Calculated properties

* GaN (gallium nitride), substitutional manganese on the gallium site adjacent to substitutional zinc on the gallium site (MnGa–ZnGa), in its lowest form at each charge: HSE (remark: not checked against measurements) formation energy relative to the unstrained crystal at -1.5% hydrostatic volume strain, charge -1, Fermi energy at the valence band edge 62 meV, formation energy relative to the unstrained crystal at +1.5% hydrostatic volume strain, charge -1, Fermi energy at the valence band edge -64 meV, change in defect formation energy at -2% biaxial strain in the (001) plane for charge state -1, with the Fermi level at the VBM 72 meV, change in defect formation energy at +2% biaxial strain in the (001) plane for charge state -1, with the Fermi level at the VBM -322 meV, formation enthalpy change of the defect in charge state -1 with uniaxial loading along [100] to -1% strain, preferred orientation, Fermi energy at the valence-band edge -28 meV, formation enthalpy change of the defect in charge state -1 with uniaxial loading along [100] to +1% strain, preferred orientation, Fermi energy at the valence-band edge -78 meV
* C-type yttrium oxide, substitutional silicon on the yttrium site adjacent to substitutional zirconium on the yttrium site (SiY–ZrY), in its lowest form at each charge: HSE (remark: the supercell may bias an open shell's anisotropy; not checked against measurements) formation energy relative to the unstrained crystal at -1.5% hydrostatic volume strain, charge -1, Fermi energy at the valence band edge -8 meV, formation energy relative to the unstrained crystal at +1.5% hydrostatic volume strain, charge -1, Fermi energy at the valence band edge -2 meV, change in defect formation energy at -2% biaxial strain in the (001) plane, most favorable orientation, charge state -1, Fermi level at the VBM -213 meV, change in defect formation energy at +2% biaxial strain in the (001) plane, most favorable orientation, charge state -1, Fermi level at the VBM -217 meV, formation enthalpy change of the defect in charge state -1 with uniaxial loading along [110] to -1% strain, preferred orientation, Fermi energy at the valence-band edge -104 meV, formation enthalpy change of the defect in charge state -1 with uniaxial loading along [110] to +1% strain, preferred orientation, Fermi energy at the valence-band edge -54 meV